Simulation summary

cubic intermetallic TiCu₂Ga (Fm3̄m), (110) facet, thickness t = 8.4 Å by LDA (remark: doubtful: it includes the strain energy of another functional's geometry) => E_surf 1.99 J m-2
monoclinic zirconium nickel silicide (Zr₃Ni₂Si₄) (C2/m), (010) facet, thickness t = 7.8 Å by r²SCAN => E_surf 2.02 J m-2
PbHfO3 (P21/m), (010) surface, 10.3 Å film by HSE => E_surf 0.73 J m-2
cubic Cs₂SeCl₆ (Fm3̄m), (110) facet, thickness t = 3.6 Å by PET-OMat-S (machine-learned potential) => E_surf 0.09 J m-2
rhombohedral intermetallic AgCu (R3̄m), (112̄0) facet, thickness t = 5.5 Å by GGA-PBEsol => E_surf 1.34 J m-2
orthorhombic zirconium gallium oxide (Zr₃GaO) (Cmcm), (100) facet, thickness t = 5.2 Å by GGA-PBEsol => E_surf 1.97 J m-2
tetragonal indium gallium aluminum arsenide (In₂Ga₂AlAs₅) (I4̄m2), (100) facet, thickness t = 6.2 Å by HSE => E_surf 0.68 J m-2
Sc3Se2S (Immm), (001) surface, 22.8 Å film by MACE-MPA-0 (machine-learned potential) => E_surf 0.59 J m-2
tetragonal strontium gold arsenide (SrAuAs) (I4₁md), (110) facet, thickness t = 6.2 Å by r²SCAN => E_surf 0.61 J m-2
SrMg2Zn2In2 (R-3m), (11-20) surface, 6.9 Å film by HSE (remark: doubtful: it includes the strain energy of another functional's geometry) => E_surf 0.71 J m-2
monoclinic Ga₃AlBAs₅ (Cm), (010) facet, thickness t = 5.8 Å by r²SCAN+D3(BJ) => E_surf 0.94 J m-2
NbNi2Sn (Fm-3m), (110) surface, 6.5 Å film by HSE12s (remark: doubtful: it includes the strain energy of another functional's geometry) => E_surf 1.89 J m-2
trigonal cadmium bismuth antimonide (CdBiSb) (P3m1), (112̄0) facet, thickness t = 6.4 Å by PET-OMat-S (machine-learned potential) => E_surf 0.27 J m-2
tetragonal intermetallic LaYAgAl (P4mm), (110) facet, thickness t = 7.6 Å by r²SCAN => E_surf 1.02 J m-2
tetragonal intermetallic Y₅PtAu₄ (P4/mmm), (101) facet, thickness t = 13.9 Å by GGA-PBEsol => E_surf 1.37 J m-2
TaW (Fd-3m), (110) surface, 4.5 Å film by r²SCAN+SOC => E_surf 2.99 J m-2
NbPd (P4/mmm), (110) surface, 11.8 Å film by r²SCAN+rVV10 (remark: doubtful: it includes the strain energy of another functional's geometry) => E_surf 2.54 J m-2
tetragonal intermetallic Pd₅Ag (P4/mmm), (110) facet, thickness t = 11.7 Å by EAM (force field) => E_surf 1.50 J m-2
monoclinic barium lanthanum tin oxide (BaLa₂SnO₆) (P2₁/c), (001) facet, thickness t = 4.4 Å by GGA-PBEsol => E_surf 1.27 J m-2
hexagonal intermetallic CoCu₃ (P6̄m2), (112̄0) facet, thickness t = 6.2 Å by GGA-PBEsol => E_surf 2.12 J m-2
hexagonal intermetallic InSn (P6̄m2), (112̄0) facet, thickness t = 4.9 Å by r²SCAN (remark: doubtful: it includes the strain energy of another functional's geometry) => E_surf 0.34 J m-2
β-Ta₂N, (112̄0) facet, thickness t = 7.9 Å by HSE (remark: doubtful: it includes the strain energy of another functional's geometry) => E_surf 3.51 J m-2
hexagonal scandium platinum selenide (Sc₆PtSe₂) (P6̄2m), (101̄0) facet, thickness t = 19.4 Å by HSE (remark: doubtful: it includes the strain energy of another functional's geometry) => E_surf 0.65 J m-2
Sc4Ge2O (I4/mmm), (100) surface, 10.3 Å film by GGA-PBEsol => E_surf 1.33 J m-2
monoclinic zirconium zinc sulfide (Zr₄Zn₂S) (C2/m), (100) facet, thickness t = 8.9 Å by PET-OMAD-S (machine-learned potential) => E_surf 1.72 J m-2
trigonal lanthanum silver antimonide (LaAg₃Sb₂) (P3̄m1), (101̄0) facet, thickness t = 16.0 Å by r²SCAN => E_surf 0.80 J m-2
hexagonal lanthanum iron gallium germanide (La₃FeGa₃Ge₂) (P6̄2m), (101̄0) facet, thickness t = 18.5 Å by HSE03 (remark: doubtful: it includes the strain energy of another functional's geometry) => E_surf 0.89 J m-2
Hf3Zr2CN4 (I4/mmm), (110) surface, 9.1 Å film by HSE (remark: doubtful: it includes the strain energy of another functional's geometry) => E_surf 1.59 J m-2
orthorhombic iron cobalt silicide (Fe₅Co₆Si) (Immm), (001) facet, thickness t = 11.8 Å by HSE (remark: doubtful: it includes the strain energy of another functional's geometry) => E_surf 2.85 J m-2
tetragonal Ti₂NbCN₂ (I4mm), (100) facet, thickness t = 6.1 Å by PET-OMat-S (machine-learned potential) => E_surf 2.64 J m-2
monoclinic CsSbF₄ (C2), (100) facet, thickness t = 3.8 Å by GGA-PBEsol => E_surf 0.11 J m-2
hexagonal intermetallic CoNi₅ (P6̄m2), (112̄0) facet, thickness t = 4.9 Å by HSE (remark: doubtful: it includes the strain energy of another functional's geometry) => E_surf 1.64 J m-2